{"compound": "Cs2CdSbH", "space_group": "P21/m", "method": "PET-OMat-S (machine-learned potential)", "E_f [eV atom⁻¹]": -0.33}
{"compound": "Fe5Sn", "space_group": "P-3m1, trigonal", "method": "SCAN", "E_f [eV atom⁻¹]": -0.01}
{"compound": "Ni4Au3In3", "space_group": "P2/m", "method": "r2SCAN", "E_f [eV atom⁻¹]": -0.08}
{"compound": "TiNbMo2N4", "space_group": "P-3m1, trigonal", "method": "MACE-MPA-0 (machine-learned potential)", "E_f [eV atom⁻¹]": -0.82}
{"compound": "ZnBi2Te", "space_group": "R3m", "method": "rev-vdW-DF2", "E_f [eV atom⁻¹]": -0.10}
{"compound": "Li2AlGaTe4", "space_group": "Pc, monoclinic", "method": "r2SCAN", "E_f [eV atom⁻¹]": -0.81}
{"compound": "ZrIr2SiGe", "space_group": "I4mm, tetragonal", "method": "PET-OMat-S (machine-learned potential)", "E_f [eV atom⁻¹]": -0.71}
{"compound": "CsRbBr2Cl4", "space_group": "R-3m", "method": "MS0", "E_f [eV atom⁻¹]": -1.21}
{"compound": "La2Rh3Ag", "space_group": "R-3m, rhombohedral", "method": "r²SCAN+D3(BJ)-ATM", "E_f [eV atom⁻¹]": -0.57}
{"compound": "RbTe3", "space_group": "C2/m, monoclinic", "method": "r2SCAN", "remark": "doubtful: it includes the strain energy of another functional's geometry", "E_f [eV atom⁻¹]": -0.49}
{"compound": "Pd3PtTe6", "space_group": "R3m, rhombohedral", "method": "LDA", "remark": "doubtful: it includes the strain energy of another functional's geometry", "E_f [eV atom⁻¹]": -0.29}
{"compound": "C6H4F4Br2As2", "space_group": "P-1, triclinic", "method": "rVV10", "E_f [eV atom⁻¹]": -0.38}
{"compound": "Ga7N2P3As2", "space_group": "R3m, rhombohedral", "method": "r2SCAN", "E_f [eV atom⁻¹]": -0.30}
{"compound": "CrAu3", "space_group": "I4/mmm, tetragonal", "method": "PET-OMat-S (machine-learned potential)", "E_f [eV atom⁻¹]": 0.03}
{"compound": "ZnP2", "space_group": "Pna21", "method": "PET-MAD-S 1.6 (machine-learned potential)", "E_f [eV atom⁻¹]": -0.34, "lab value": "ZnP2 (phase not stated): formation enthalpy = -101.7 kJ/mol, or -0.3513 eV/atom (298 K)"}
{"compound": "KCaTi2O6", "space_group": "P4/mmm, tetragonal", "method": "SevenNet-0 (machine-learned potential)", "E_f [eV atom⁻¹]": -2.71}
{"compound": "TlBiS", "space_group": "C2/m, monoclinic", "method": "r²SCAN+D3(BJ)", "E_f [eV atom⁻¹]": -0.19}
{"compound": "Fe6GaSn", "space_group": "P4/mmm, tetragonal", "method": "PBEsol", "E_f [eV atom⁻¹]": -0.03}
{"compound": "MnFe9CoPt", "space_group": "I4/mmm, tetragonal", "system": "I4/mmm atomic arrangement with 0% mixed pairs", "method": "BEEF-vdW", "remark": "doubtful: it includes the strain energy of another functional's geometry", "E_f [eV atom⁻¹]": -0.01}
{"compound": "CTe2", "space_group": "P42/mnm", "method": "HSE06+D3(BJ)", "E_f [eV atom⁻¹]": 1.32}
{"compound": "NbPd4Au3", "space_group": "I4/mmm, tetragonal", "method": "r2SCAN", "E_f [eV atom⁻¹]": -0.26}
{"compound": "VNb5Sn2", "space_group": "P-4m2, tetragonal", "method": "MACE-MPA-0 (machine-learned potential)", "E_f [eV atom⁻¹]": -0.17}
{"compound": "CoIrAg14", "space_group": "Cmmm, orthorhombic", "method": "PET-OMat-S (machine-learned potential)", "E_f [eV atom⁻¹]": 0.17}
{"compound": "triclinic tungstia", "space_group": "P-1, triclinic", "method": "PBEsol", "E_f [eV atom⁻¹]": -2.21, "lab value": "formation enthalpy = -843 kJ/mol, or -2.18 eV/atom (triclinic)"}
{"compound": "FeAu7", "space_group": "Fm-3m, cubic", "method": "MACE-MPA-0 (machine-learned potential)", "E_f [eV atom⁻¹]": 0.12}
{"compound": "Sn4CdTe5", "space_group": "I4, tetragonal", "method": "PET-OMAD-S (machine-learned potential)", "E_f [eV atom⁻¹]": -0.29}
{"compound": "Ba6HfTi3O14", "space_group": "Amm2, orthorhombic", "method": "r2SCAN", "E_f [eV atom⁻¹]": -3.44}
{"compound": "TiTa3Co8", "space_group": "P3m1", "method": "PET-OMat-S (machine-learned potential)", "E_f [eV atom⁻¹]": -0.25}
{"compound": "In6PAs2Sb3", "space_group": "Cm, monoclinic", "method": "HSE06", "E_f [eV atom⁻¹]": -0.25}
{"compound": "ScZr3Cu4", "space_group": "I4/mmm, tetragonal", "system": "I4/mmm atomic arrangement with 50% mixed pairs", "method": "PET-OMat-S (machine-learned potential)", "E_f [eV atom⁻¹]": -0.15}
{"compound": "InGa3Te2Se2", "space_group": "Cm", "method": "r²SCAN+D3(BJ)", "E_f [eV atom⁻¹]": -0.49}
{"compound": "NaYIn2Br6", "space_group": "R3, rhombohedral", "method": "WC", "remark": "doubtful: it includes the strain energy of another functional's geometry", "E_f [eV atom⁻¹]": -1.43}